When H trapped at a vacancy of B in HfB2 (P6/mmm) is calculated with r2SCAN (remark: not checked against measurements), the log10 of the vacancies per host atom needed to trap half of the H (100 °C) is -27.7, the log10 of the vacancies per host atom needed to trap half of the H (400 °C) is -15.8 and the log10 of the vacancies per host atom needed to trap half of the H (800 °C) is -10.3.